According to PBEsol on HSE06 geometries, an Ag_Zn-V_Zn pair in wurtzite ZnO (charge 0, spin 1/2, about Cs symmetry, nucleus: Zn with 4 O at 1.97 to 1.98 Å, 2.99 Å from the atom with the most spin) (remark: not a gapped ground state in this method) has a ⁶⁷Zn quadrupolar coupling constant CQ of -0.35 MHz and a Voronoi atomic spin population ρ of 0.000 electrons.